Computed values

At the ωB97M-V//ωB97X-D3(BJ) level, the gas-phase ion-pair formation e⁻ + Ge(OH)(dmamp) → Ge(dmamp)⁺ + OH⁻ + e⁻ (dmamp: 1-dimethylamino-2-methyl-2-propoxo) (remark: not checked against measurements) shows a thermochemical threshold energy at 0 K of 7.88 eV.
According to r2SCAN, interstitial H in amorphous In-Zn oxide (In:Zn = 2:1) (168-atom sample no. 2, Fermi level at the conduction band minimum, against ½H2) (remark: a learned potential made the glass; the activation energy is too high, to judge by measurements) has a lowest formation energy plus long-range migration barrier (charge +1) of -0.40 eV.
According to RPBE at r2SCAN's lattice, Si substituting for Ga neighboring a Ga monovacancy in monoclinic ZnGaInO₄ (No. 10) (Ga and Zn ordered in rows, charge -2, C1 symmetry, local vibrational mode: the 3rd highest of 4, mostly of atoms other than the defect's Si) (remark: its lab check passed, but had no case like this) has a harmonic wavenumber of 789 cm-1.
At the ωB97M-V/C-PCM//B3LYP-D4 level, the cleavage of the Ge–Ge bond in the Ge cluster model Ge(GeH₃)₃-GeH₃ by aqueous OH⁻ (3 further explicit waters, etchant at 1 mol/L, direct path with no adduct) (remark: this method missed its lab check; ωB97M-V's barriers for Ge and SiGe are far above those from measured etch rates) shows a Gibbs energy barrier at 25 °C (largest rise from the reactants or any minimum reached first) of 115.1 kJ/mol and a log10 of the Eyring rate per bond in s⁻¹ (25 °C, 1 mol/L of etchant) of -7.4.